First-principles data

Calculations on the Ir$_\text{Ge}$ defect in rutile germanium dioxide (charge +1, spin 1, about D2h symmetry, nucleus: O with 3 Ge at 1.88 to 1.90 Å, 3.92 Å from the atom with the most spin, mean of 8 alike) with DD-PBE0 on HSE06 geometries yield an a$_{iso}$(¹⁷O) of -0.89 MHz, a ¹⁷O anisotropic hfi parameter (A∥ − a)/2 of -0.60 MHz, a ¹⁷O quadrupolar coupling constant C$_{Q}$ of 7.98 MHz and a net unpaired spin inside the atomic Voronoi polyhedron of 0.005 electrons.

Calculations on SiF$_{2}$CH$_{3}$ on Pt(111) with rev-vdW-DF2 (remark: this method missed its lab check) yield a formation energy relative to CH$_{4}$(g), SiH$_{4}$(g), HF(g) and H$_{2}$(g) of -3.83 eV.

With DD-r²SCAN, we obtain for the S$_\text{N}$–Li$_\text{Ga}$ pair in wurtzite gallium nitride (overall spin moment 2 μB when the defect charge is +1, 1 μB when it is 0) a generalized coordinate change ΔQ, charge states +1/0 of 1.88 amu^½ Å and a largest shift in atomic position between the relaxed +1 and 0 charge states of 0.19 Å.

With r²SCAN+rVV10, we obtain for the etch step *Ga + *OH + HBr(g) → *Ga-Br + H2O(g) (HBr turning OH into H2O; once the site has reacted with 1 HBr) on clean (010) face of beta-Ga$_{2}$O$_{3}$ (computational cell spanning 1.37 nm² in the surface plane) (remark: the surface is metastable, as it has a lower form) a highest occupied level of the slab relative to the vacuum level before reaction of -6.55 eV, a lowest unoccupied orbital energy of the initial slab on the absolute vacuum scale of -4.70 eV and a difference in outward supercell dipole between the transition state and the starting surface (TS minus surface) of -0.06 e Å.

Calculations on an O atom (neighbours Zn at 1.99 Å (which has 4 O), In at 2.06 Å (5 O), In at 2.14 Å (6 O)) in amorphous indium gallium zinc oxide with an atomic ratio of In:Ga:Zn = 2:1:2 (defect-free quenched configuration #4, spectral broadening 1 eV, measured ZnO peak used as the energy calibration standard) with r²SCAN with a full core hole (remark: not checked against measurements; a learned potential made the glass) yield an O K-edge absorption cross section at the 1st of 4 peaks of 0.90 Mb, a peak absorption cross section at the oxygen K edge (2nd peak out of 4) of 0.78 Mb, an O K-edge XANES intensity at the top of peak 3 of 4 (as a cross section) of 0.63 Mb and a peak absorption cross section σ$_{peak}$ at the oxygen K edge (4th peak out of 4) of 0.46 Mb.

With r²SCAN, we obtain for interstitial Cl in MoSi2 (space group I4/mmm) (most stable site, Cl next to 2 Mo and 6 Si) a QTAIM atomic charge q(Cl) of -1.14 e and a Cl Bader volume of 13.7 Å3.

Calculations on the aqueous cleavage of the Hf-O bond of Hf(OH)3-OHf(OH)3 (a cluster model of HfO2) by water (4 further explicit waters, in pure water, hydrolysis) with ωB97M-V/SMD//B3LYP-D4 (remark: this method missed its lab check; includes the metal's uptake of water; the metal may hold too few waters; forms with a further bridge, which can be much lower, were left out) yield an electronic energy of the entrance-channel complex relative to the separated-reactant asymptote of -192.4 kJ/mol, a transition-state electronic energy for Hf–O bond cleavage relative to separated reactants of -141.0 kJ/mol and an electronic energy ΔE of the product complex referenced to the free reactants of -158.8 kJ/mol.

Calculations on the surface reaction HCHO_ads → HCO_ads + H_ads on C54-type TiSi$_{2}$(131) terminated by both Si and Ti atoms (axis convention a < b < c) with harmonic transition-state theory on r²SCAN+rVV10//rev-vdW-DF2 (remark: the same calculation in rev-vdW-DF2 missed its lab check on barriers) yield a log10(k$_{1}$/s⁻¹), forward step, T = 200 °C of 5.5, a log10(k$_{1}$/s⁻¹), forward step, T = 300 °C of 6.8, a log10(k$_{1}$/s⁻¹), forward step, T = 400 °C of 7.7, a log10(k$_{rev}$/s⁻¹) at 300 °C, per site at unit coverages of 7.0 and a log10 of the reactive sticking coefficient at 300 °C of 0.0.

Calculations on an F atom (bonded to Si, and to Hf of the surface) of intact adsorbed SiMe3F on HfO$_{2}$($\bar{1}$11) (monoclinic, hydroxylated, 2.3 terminal OH nm⁻² + 2.3 bridging OH nm⁻²) (areal coverage of 0.76 per square nanometer) with r²SCAN+rVV10 (remark: at best metastable, as a reacted form is lower) yield a d(F–Si) of 1.67 Å, a F(adsorbate)-Hf(surface) bond distance of 2.27 Å and a vertical position with respect to the top non-H surface atom prior to adsorption of 0.6 Å.

With r²SCAN+rVV10, we obtain for the reaction Al-O + HCl → Al-Cl + H-O of one molecule with one Al-O bond in Al$_{2}$SiO$_{5}$ (amorphous) (one 1.7 Å bond screened for low saddle-point and product energies, nearest neighbours 4 O for the attacked Al and 2 Al for the leaving O, whose bond angle is 126°) (remark: this method missed its lab check on reaction energies; a learned potential made the glass; other bonds change too; the search is unsure in glasses with a metal; the molecule falls apart with no barrier; the attacked bond doesn't fully break) a ΔE$_{rxn}$ (vs. free molecule + empty glass, negative = favourable) of -1.19 eV.

Calculations on a freestanding 0.98-nm-diameter nanowire oriented along the [001] direction of Cu$_{3}$Al (space group Pmmn) (with a < b, 28 atoms per repeat unit (Al$_{7}$Cu$_{21}$), T = 300 K, current along the wire axis, by projection onto atomic spheres) with r²SCAN yield a relative contribution of under-coordinated atoms to the ballistic conductance of 75.0 %.

Calculations on an O atom (bonded to 1 In and 3 Zn; 3.12 Å from the defect) at an O vacancy holding one H (charge +1; as H on metal; the missing O was bonded to 2 In and 2 Zn; nearest metals Zn at 2.0 Å, Zn at 2.0 Å, In at 2.2 Å, In at 2.9 Å and Zn at 3.2 Å) in amorphous In-Zn mixed oxide with a molar In-to-Zn ratio of 1:5 with HSE06 on r²SCAN geometries (remark: such values missed their lab check; a learned potential made the glass) yield a ¹⁷O quadrupolar coupling constant C_Q of 2.00 MHz.